Simulation summary

According to r2SCAN+rVV10, Bi6Ca3Te2Cl8 (C2/m) (spin-restricted) has a mass per unit volume of 5.31 g/cm^3 and an E_coh per atom of 3.48 eV per atom.
At the r2SCAN level, NiLi2F6 (P4_2/mnm) shows a mass per unit volume of 3.50 g/cm^3, a decomposition energy (negative if stable) of 9 meV/atom and an E_coh per atom of 3.88 eV per atom.
According to HSE06, K4PbO3 (P21) has a calculated band gap of 3.22 eV.
At the PBE level, Ga2Dy3 (P4/mbm) (spin-restricted) shows an E_form of -0.52 eV per atom.
At the r2SCAN+rVV10 level, Fe2BaSe4 (I4/m) shows an atomic volume of 25.2 Å^3/atom.
As measured, LiClO4 (Pnma) has a density of 2.43 g/cm³ (given as specific gravity). At the r2SCAN level, LiClO4 (F-43m) shows a mass per unit volume of 1.51 g/cm^3 and an E_coh per atom of 2.98 eV per atom.
At the r2SCAN level, UThRb2O6 (P4/mmm) shows a mass per unit volume of 6.99 g/cm^3, a decomposition energy (negative if stable) of 119 meV/atom and an E_coh per atom of 6.12 eV per atom.
At the r2SCAN+rVV10 level, TaRuNa2O6 (P2_1/c) shows an E_form of -2.17 eV per atom.
At the PBE force theorem, Monte Carlo level, Fe2CuKO4 (P2_1) (transition: Néel) shows a Néel temperature from the magnetic force theorem of 1447 K.
At the r2SCAN+rVV10 level, DyB2O4I (P-1) shows an E_form of -2.75 eV per atom.
According to r2SCAN+rVV10, AuAgCs2F6 (P4/mmm) has an E_form of -2.01 eV per atom.
According to r2SCAN+U+rVV10, CsMoCl4 (P4/mmm) has a total magnetic moment per atom of 0.00 μB/atom.
At the r2SCAN+U level, CoTl3Cl5 (I4/mcm) shows a mass per unit volume of 5.52 g/cm^3 and a decomposition energy (negative if stable) of -8 meV/atom.
According to HSE06, RhTeI (P2_1/m) has a calculated band gap of 1.18 eV.
At the r2SCAN+rVV10 level, CdPbTe2 (P2_12_12_1) shows a calculated band gap of 1.21 eV.
According to r2SCAN+rVV10, Th3Bi2O7Se2 (P-3m1) has an atomic volume of 17.9 Å^3/atom.
At the PBE level, ZnZrN2 (P21/c) shows a mass per unit volume of 6.06 g/cm^3, a decomposition energy (negative if stable) of 51 meV/atom and an E_coh per atom of 5.31 eV per atom.
At the r2SCAN level, HfEuO3 (I4/mcm) shows a total magnetic moment per atom of 1.40 μB/atom.
According to r2SCAN+U+rVV10, RuMnBr6 (C2) has an E_form of -0.69 eV per atom.
According to r2SCAN+rVV10, TiCrO3 (R3c) has an E_form of -2.79 eV per atom.
At the r2SCAN+rVV10 level, RbGeBr3 (I4/mcm) shows a bulk modulus B0 of 27 GPa.
At the PBE level, YCl (R-3m) shows a mass per unit volume of 3.31 g/cm^3, a decomposition energy (negative if stable) of 48 meV/atom, an E_coh per atom of 4.35 eV per atom and a density of states at the Fermi energy of 0.83 per eV per atom.
At the r2SCAN+rVV10 level, VCrLiF6 (P4_2nm) shows a calculated direct band gap of 0.67 eV.
According to r2SCAN+rVV10, Zr2Rb3Cl9 (P6_3/mmc) has an E_form of -2.26 eV per atom.